Simulation summary

Ba2AuN (R3m) / B1WC / calculated band gap 1.54 eV
tetragonal NaIF (I4/mmm, #139) / HSE06 / volume 24.4 Å³/atom